Simulation summary

Q: What does r2SCAN meta-GGA give for Yb2Fe3Si5 (P4/mnc)?
A: The occupation n_5d per Yb atom is 2.4, the band center ε_5d − EF of occupied Yb states is -3.95 eV, the occupation n_4f per Yb atom is 13.6, the band center ε_4f − EF of occupied Yb states is -0.41 eV, the occupation n_3d per Fe atom is 7.0 and the band center ε_3d − EF of occupied Fe states is -2.14 eV.

Q: What does r2SCAN+rVV10 give for In2MgPo4 (I-42m)?
A: The occupation n_5s per In atom is 1.2, the In 5s-band center vs. VBM (occupied states) is -5.40 eV, the occupation n_5p per In atom is 1.7, the In 5p-band center vs. VBM (occupied states) is -3.81 eV, the occupation n_6p per Po atom is 4.5 and the Po 6p-band center vs. VBM (occupied states) is -2.02 eV.

Q: What does r2SCAN meta-GGA give for BaAu2As2 (C2/m)?
A: The occupation n_4p per As atom is 4.0 and the band center ε_4p − EF of occupied As states is -3.10 eV.

Task: estimate the r2SCAN meta-GGA result for GaIn5Sr6 (Cmmm).
Answer: occupation n_4p per Ga atom 2.7 and band center ε_4p − EF of occupied Ga states -1.12 eV

Task: estimate the r2SCAN meta-GGA result for AlB2Co5Sc2 (P4/mbm).
Answer: occupation n_2p per B atom 2.7 and band center ε_2p − EF of occupied B states -4.02 eV

Q: What does r2SCAN+rVV10 give for C3H7NO7Zn (P212121)?
A: The occupation n_2p per N atom is 3.6, the N 2p-band center vs. VBM (occupied states) is -7.85 eV, the occupation n_1s per H atom is 0.6, the H 1s-band center vs. VBM (occupied states) is -6.47 eV, the occupation n_3d per Zn atom is 10 and the Zn 3d-band center vs. VBM (occupied states) is -3.82 eV.

Task: estimate the r2SCAN meta-GGA result for CoLa6PtRh2 (R3).
Answer: occupation n_4d per Rh atom 8.3, band center ε_4d − EF of occupied Rh states -2.71 eV, occupation n_5d per Pt atom 8.9 and band center ε_5d − EF of occupied Pt states -3.84 eV

Task: estimate the r2SCAN+rVV10 result for CoPt2Te6 (C2/m).
Answer: occupation n_5p per Te atom 4.1 and band center ε_5p − EF of occupied Te states -3.30 eV

Q: What does r2SCAN meta-GGA give for Na2RuO4 (P21/c)?
A: The occupation n_4d per Ru atom is 5.4, the Ru 4d-band center vs. VBM (occupied states) is -5.10 eV, the occupation n_2p per O atom is 4.9 and the O 2p-band center vs. VBM (occupied states) is -3.16 eV.

Task: estimate the r2SCAN+rVV10 result for AlC3NH8Cl2 (P-1).
Answer: occupation n_2p per N atom 4.0, N 2p-band center vs. VBM (occupied states) -3.43 eV, occupation n_1s per H atom 0.7, H 1s-band center vs. VBM (occupied states) -4.17 eV, occupation n_3p per Al atom 0.8 and Al 3p-band center vs. VBM (occupied states) -2.64 eV

Task: estimate the r2SCAN meta-GGA result for Ca2Ge4Pt3Ru (P-4m2).
Answer: occupation n_4d per Ru atom 7.6, band center ε_4d − EF of occupied Ru states -2.23 eV, occupation n_5d per Pt atom 9.0, band center ε_5d − EF of occupied Pt states -4.06 eV, occupation n_4s per Ge atom 1.5 and band center ε_4s − EF of occupied Ge states -9.21 eV

Task: estimate the r2SCAN meta-GGA result for Mo2Mn4Zn3C3 (C2/c).
Answer: occupation n_2p per C atom 3.4 and band center ε_2p − EF of occupied C states -5.05 eV

Task: estimate the r2SCAN meta-GGA result for ScZrPt2Zn2 (P-3m1).
Answer: occupation n_3d per Sc atom 2.0, band center ε_3d − EF of occupied Sc states -2.24 eV, occupation n_4d per Zr atom 3.2, band center ε_4d − EF of occupied Zr states -2.57 eV, occupation n_5d per Pt atom 9.1 and band center ε_5d − EF of occupied Pt states -3.52 eV

Task: estimate the r2SCAN meta-GGA result for As2NbRuSr (I-4m2).
Answer: occupation n_4p per As atom 3.9 and band center ε_4p − EF of occupied As states -3.89 eV

Task: estimate the r2SCAN meta-GGA result for barium metagermanate (P-1).
Answer: occupation n_2p per O atom 5.2 and O 2p-band center vs. VBM (occupied states) -1.62 eV

Q: What does r2SCAN+rVV10 give for C15H11BrF3NO2S (P21)?
A: The occupation n_2p per F atom is 5.1 and the F 2p-band center vs. VBM (occupied states) is -6.24 eV.